Computed values

| crystal | symmetry | functional | bulk elastic modulus [GPa] |
|---|---|---|---|
| LiScPdSn | F-43m, cubic | PET-OMAD-S (machine-learned potential) | 93 |
| K2Pd2CoS4 | Fmmm, orthorhombic | GGA-PBEsol | 28 |
| Hf4Zr2FeAs2 | Amm2, orthorhombic | r²SCAN | 139 |
| Cu4C4N4SeS3 | R3m | PET-OMat-S (machine-learned potential) | 47 |